Computed values

Compound	Space group	System	Method	Surface energy [J/m²]
GeSi₂N₄	P2₁/m, monoclinic	(0 1 0) facet, 7.5 Å thin film	DFT-PBE	2.39
NiPdSi₂	P2₁/m, monoclinic	(0 0 1) facet, 17.5 Å thin film	DFT-PBEsol	1.92
PdCoFe	I4mm, tetragonal	(1 0 0) facet, 7.2 Å thin film	DFT-PBE	1.88
rock salt strontium sulphide	-	(0 0 1) facet, 9.0 Å thin film	PET-OMAD-S (machine-learned potential)	0.43
Al₂PSb	R3m, rhombohedral	(112̄0) facet, 16.6 Å thin film	DFT-r2SCAN	0.62
thortveitite (scandium disilicate)	C2/m, monoclinic	(1 1 0) facet, 5.1 Å thin film	DFT-PBE	0.88
BaCO₃ (barium carbonate)	C2/m, monoclinic	(1 0 0) facet, 6.7 Å thin film	MACE-MPA-0 (machine-learned potential)	0.39
Sr2PbO4-type cadmium orthostannate	-	(0 1 0) facet, 5.0 Å thin film	DFT-PBEsol	0.94